## dissociation of RhO(hfac)* into RhO* and hfac* on Rh(100), hfac: hexafluoroacetylacetonate
harmonic transition-state theory on RPBE//rev-vdW-DF2 results
remark: an earlier saddle may be higher
log10 of the forward rate constant in s⁻¹ (200 °C): 7.4
log10 of the forward rate constant in s⁻¹ (300 °C): 8.3
log10 of the forward rate constant in s⁻¹ (400 °C): 9.0
log10 of the backward rate constant in s⁻¹ (300 °C, per site at unit coverages): 8.4

## decomposition of SiH$_{3}$N(CH$_{3}$)$_{2}$* to SiH$_{2}$N(CH$_{3}$)$_{2}$* + H* over silicon-terminated NbSi$_{2}$(10$\bar{1}$2) with preadsorbed fluorine (16.3 atoms/nm²), 1.53 nm² surface supercell
optB88-vdW//rev-vdW-DF2 results
remark: the same calculation in rev-vdW-DF2 missed its lab check on clean surfaces' barriers; the layer has a lower arrangement that the search missed; the surface itself rearranges; the layer rearranges into a higher form than its reference, and a lower one may exist; may include a further rebuilding of the surface
energy of the transition state relative to the gas-phase reactant: 0.37 eV

## Ge(110), with one H on each top Ge atom, etch step (*Ge)(*GeH)GeF2 + H2O(g) → (*Ge)GeF2(OH) + *GeH2 (H2O breaking the Ge-Ge chain bond; once the site has reacted with 1 HF), 1.36 nm² cell
HSE06-D3(BJ)//r2SCAN+rVV10 results
remark: r2SCAN+rVV10 missed its lab check on barriers
activation barrier (from the adsorbed state): 1.64 eV
transition-state energy (relative to the separated reactants): 1.37 eV
reverse barrier: 0.91 eV

## otherwise H-covered Ge(001)-2×1, reaction SbH3(g) → SbH2* + H* (dissociative adsorption; SbH2 goes to the Sn atom and H to the Ge atom) at the two atoms of one dimer (bare Ge and bare Sn), 2.56 nm² cell
HSE06-D3(BJ)//r2SCAN+rVV10 with a ωB97M-V cluster correction results
remark: not checked against measurements
adsorption energy before reaction (negative if bound): -0.91 eV